First-principles data

LAK on r2SCAN geometries predicts that a Zn atom (bonded to 4 O; to 5 O without the defect; 3.50 Å from the defect) at an O vacancy holding one H (charge -1; as H on metal; the missing O was bonded to 1 In, 2 Ga and 1 Zn; nearest metals Zn at 1.8 Å, Ga at 2.2 Å, Ga at 2.4 Å, In at 2.5 Å and Ga at 2.9 Å) in InGaZnO4 (amorphous) (remark: such values missed their lab check; a learned potential made the glass; it may ionize in a larger cell; metals trap two of the electrons, and in HSE06 such forms are almost never as stable as charge +1; includes a lasting rearrangement of the glass) has a ⁶⁷Zn NQCC (C_Q) of 23.4 MHz.